With MS-PBEl, we obtain for CaAgMgSi2 in I-4m2, No. 119 a formation energy of -0.31 eV/atom.

Calculations on ordered ZnS0.5Se0.25Te0.25 in I-42m, No. 121 with vdW-DF-C09 yield a formation energy of -0.63 eV/atom.

With PET-MAD-S 1.6 (machine-learned potential), we obtain for FrPtCl6 in R-3m a formation energy of -0.99 eV/atom.

With optPBE-vdW, we obtain for Li4CuNBrCl in Imm2 a formation energy of -1.15 eV/atom.

Calculations on Nb5W in C2/m, No. 12 with PET-MAD-S 1.6 (machine-learned potential) yield a formation energy of -0.01 eV/atom.

With PBEsol, we obtain for LiCa2NS in P4/mmm, No. 123 a formation energy of -1.31 eV/atom.

Calculations on In2AlNAs2 in Cm with PET-OMAD-S (machine-learned potential) yield a formation energy of -0.24 eV/atom.

Calculations on SiGeO4 in Cm with PBEsol yield a formation energy of -2.24 eV/atom.

With LDA, we obtain for ScAlGa in I4/mmm, No. 139 a formation energy of -0.60 eV/atom.

Calculations on ordered Zn1.5Cd0.5AlPN4 in P1, No. 1 with PET-MAD-S 1.6 (machine-learned potential) yield a formation energy of -0.78 eV/atom.

With r2SCAN+rVV10, we obtain for ordered Cd0.25Hg0.375Zn0.375S in P3m1, No. 156 a formation energy of -0.66 eV/atom.

Calculations on Sr2ZnO2Cl2 in C2/m, No. 12 with MACE-MPA-0 (machine-learned potential) yield a formation energy of -2.40 eV/atom.

With PBEsol+D3(BJ), we obtain for BeCd3S4 in P-43m a formation energy of -0.74 eV/atom.

Calculations on BaCaZnMg in F-43m with PBEsol yield a formation energy of -0.07 eV/atom.

With r2SCAN, we obtain for AgCuHgSiSe4 in I-4, No. 82 a formation energy of -0.33 eV/atom.

With MS1, we obtain for ordered Sn0.5Ge0.5Pb3 in P3m1, No. 156 (remark: doubtful: it includes the strain energy of another functional's geometry) a formation energy of 0.22 eV/atom.

Calculations on CuHg2BS4 in I-4 with HSE06 yield a formation energy of -0.31 eV/atom.

With r2SCAN+D3(BJ), we obtain for TaRh2Cu in Fm-3m a formation energy of -0.49 eV/atom.

With MACE-MPA-0 (machine-learned potential), we obtain for Mn6ZnGaSn4 in P6/mmm, No. 191 a formation energy of 0.01 eV/atom.

Calculations on LaLuO3 in Pnma with MACE-MPA-0 (machine-learned potential) yield a formation energy of -3.74 eV/atom.

With optB86b-vdW, we obtain for ordered SnGe0.5Si0.5O3 in R3, No. 146 (remark: doubtful: it includes the strain energy of another functional's geometry) a formation energy of -2.01 eV/atom.

Calculations on Zn3Al2 in I4/mmm, No. 139 with PET-OMAD-S (machine-learned potential) yield a formation energy of 0.03 eV/atom.

Calculations on LaAs2O4Br in P4/mmm with HSE06 yield a formation energy of -1.60 eV/atom.

Calculations on TaMoN2 in Pmm2, No. 25 with RPA@r2SCAN yield a formation energy of -0.79 eV/atom.

Calculations on CaIrSn in P4/nmm with PET-OMat-S (machine-learned potential) yield a formation energy of -0.55 eV/atom.

With HSE06, we obtain for KYIn2I5Cl in P1 a formation energy of -1.35 eV/atom.

With HSE06, we obtain for MnCd3Te4 in P-43m (remark: not the ground state) a formation energy of -0.63 eV/atom.

With r2SCAN, we obtain for Sc4CNO2 in I4/mmm, No. 139 a formation energy of -2.49 eV/atom.

Calculations on TaRhCoCu in F-43m with WC yield a formation energy of -0.25 eV/atom.

Calculations on Ba2MgAu in P3m1, No. 156 with WC yield a formation energy of -0.24 eV/atom.

Calculations on SnPb3 in Pm-3m, No. 221 with LAK yield a formation energy of 0.10 eV/atom.

With LDA, we obtain for Hf3SSe3Te2 in P3m1, No. 156 a formation energy of -1.21 eV/atom.